First-principles data

Formula; Symmetry; Functional; Calculated onset energy in excess of the band gap E_g [eV]; Direct optical absorption onset E_onset at 10 μm⁻¹ [eV]; Direct absorption coefficient at 589 nm [per μm]; Maximum theoretical PV efficiency for a 0.5-micrometer-thick absorber (direct absorption only) [%]
KHgRuBr6; P312; r2SCAN+rVV10 shifted to the HSE06 gap; 0.12; 1.95; 2.8; 23.5
orthorhombic PaLi₂Se₃; Immm; r2SCAN+rVV10 shifted to the HSE06 gap; 0.07; 3.81; 1.5; 17.2
CsNp3O9; P6/mmm; r2SCAN shifted to the HSE06 gap; 0.02; 2.84; 0.00; 12.2
monoclinic HgAs₂S₄; C2/m; r2SCAN+rVV10 shifted to the HSE06 gap; 0.38; 2.50; 0.018; 12.8